DFT results

Task: estimate the ωB97X-D3(BJ) result for the gas-phase ligand-exchange reaction IrF6 + SiH2I2 → IrF5I + SiH2FI.
Answer: reaction entropy change ΔS at 298 K and a pressure of 1 bar 29.7 J/(mol K)

Task: estimate the ωB97X-D3(BJ) result for the gas-phase ligand-exchange reaction CuI + Al(C2H5)3 → Cu(C2H5) + Al(C2H5)2I.
Answer: reaction entropy change ΔS at 298 K and a pressure of 1 bar 12.0 J/(mol K) and ΔZPE of reaction 1.4 kJ mol⁻¹

Task: estimate the ωB97X-D3(BJ) result for the gas-phase reaction MoOCl4 + Si(OH)3(Si(OH)3) → MoO(Si(OH)3)Cl3 + SiCl(OH)3 (second reactant: a molecular model of an oxygen vacancy, which is an Si-Si bond; surface modeled: silica) (remark: a species has a lower, rearranged form).
Answer: reaction entropy change ΔS at 298 K and a pressure of 1 bar 10.9 J/(mol K) and ΔZPE of reaction 1.5 kJ mol⁻¹

Q: What does ωB97X-D3(BJ) give for NiCl2 + H2O2 → Ni(OOH)Cl + HCl (gas-phase protonolysis)?
A: The reaction entropy change ΔS at 298 K and a pressure of 1 bar is 3.8 J/(mol K) and the ΔZPE of reaction is -10.6 kJ mol⁻¹.

Q: What does ωB97X-D3(BJ) give for GeCl4 + PH3 → GeCl3PH2 + HCl (gas-phase protonolysis)?
A: The reaction entropy change ΔS at 298 K and a pressure of 1 bar is 17.4 J/(mol K) and the ΔZPE of reaction is -1.8 kJ mol⁻¹.

Task: estimate the ωB97X-D3(BJ) result for the gas-phase ligand-exchange reaction PtH(CH3)(CO)2 + BH3 → PtH2(CO)2 + BH2CH3.
Answer: reaction entropy change ΔS at 298 K and a pressure of 1 bar 16.7 J/(mol K) and ΔZPE of reaction 1.0 kJ mol⁻¹

Task: estimate the ωB97X-D3(BJ) result for the gas-phase ligand-exchange reaction InH2F + BH3 → InH3 + BH2F.
Answer: reaction entropy change ΔS at 298 K and a pressure of 1 bar -1.7 J/(mol K) and ΔZPE of reaction -0.9 kJ mol⁻¹

Task: estimate the ωB97X-D3(BJ) result for the gas-phase ligand exchange SnCl2 + Al(N(CH3)2)3 → Sn(N(CH3)2)Cl + Al(N(CH3)2)2Cl.
Answer: reaction entropy change ΔS at 298 K and a pressure of 1 bar 15.0 J/(mol K) and ΔZPE of reaction 1.5 kJ mol⁻¹